Calculations on adsorbed OBO on Mo(110) with rev-vdW-DF2 (remark: this method missed its lab check) yield a formation energy referenced to gas-phase H₂O, BH₃ and H₂ of -3.83 eV.

With HSE, we obtain for Ga on Zn's site next to interstitial O in InGaZnO4 [P2/m] (Ga and Zn ordered in rows, charge 0, spin 1/2, about C1 symmetry, nucleus: O with 2 Ga at 1.81 to 1.88 Å, part of the defect and with the most spin) (remark: this charge is never the stable one) an a_iso(¹⁷O) of -56.5 MHz, an anisotropic part b of the ¹⁷O hyperfine interaction (A∥ = a_iso + 2b) of -91.3 MHz, a spin-up minus spin-down electron count in the atom's Voronoi cell of 0.550 electrons, a s-projected spin magnetization within the atom's PAW sphere of 0.011 electrons and a site-projected net spin of p character (PAW sphere) of 0.477 electrons.

Calculations on the band of the torsion of OH bonded to Hf (one mode per cell) at the reacting site before the step Hf-O-H* + ZrCl4 → Hf-O-ZrCl3* + HCl (earlier: HfCl4 binds at O-H and loses Cl as HCl, then H2O replaces the grafted group's Cl with OH, releasing HCl (three times)) on α-cristobalite SiO₂(101) with a single-silanol density of 4.9 nm⁻² (cell covering 1.6 square nanometres) with GGA-PBEsol (remark: not checked against measurements; less sure, as it couples to atoms that were held; rough, from few k-points) yield an in-plane IR intensity per cell (x + y) of 9.0 km/mol.

Calculations on the reaction cyclo[C(C(C)(CH3))CCC(C)CHCH]* → CH3C(C)C(CC)CHCHCC* on Ru(0001) with rev-vdW-DF2 (remark: not checked against measurements) yield a reaction energy with each species adsorbed separately of -0.13 eV.